First-principles data

C on B's site next to C on B's site in h-BN (P63/mmc) (at the measured lattice, charge +1, spin 1/2, about C2v symmetry, nucleus: B with 3 N at 1.42 to 1.52 Å, 2.49 Å from the atom with the most spin) was studied in r2SCAN on HSE06 geometries (remark: in a test radical the isotropic part was over 25% off the all-electron value), where its isotropic hyperfine parameter a for ¹¹B equals 2.42 MHz and its axial part b of the boron-11 hyperfine tensor (where A∥ = a + 2b) equals -0.25 MHz. The Cl-B pair (Cl_C–B_Si) in 4H-SiC (4H polytype, charge +1, spin 1/2, on the hexagonal site of C and the quasi-cubic site of Si, about C1 symmetry, nucleus: B with 3 C at 1.64 to 1.65 Å, part of the defect, 3.96 Å from the atom with the most spin) was studied in r2SCAN on HSE06 geometries (remark: in a test radical the isotropic part was over 25% off the all-electron value), where its isotropic hyperfine parameter a for ¹¹B equals 4.57 MHz and its axial part b of the boron-11 hyperfine tensor (where A∥ = a + 2b) equals 1.53 MHz.